First-principles data

| crystal | case | functional | remark | segregation energy from the same sort of site in bulk NiAl (negative if bound) at the most stable site [eV] |
|---|---|---|---|---|
| Mn substituting for Al at the Σ3 (112)[1-10] symmetric tilt grain boundary in CsCl-type NiAl | 1.24 solute atoms per nm² | RPBE | not checked against measurements | -0.14 |